Calculated properties

Q: What does DFT-LDA give for the AgIBr2 (100) surface in C2/m (3.7 Å thick film) (remark: doubtful: it includes the strain energy of another functional's geometry)?
A: The specific surface energy is 0.17 J/m².

Task: estimate the HISS result for Hf2TiSnS8 in C2/m.
Answer: computed minimum direct band gap 1.785 eV and hole effective mass (harmonic mean over directions) 0.830 m0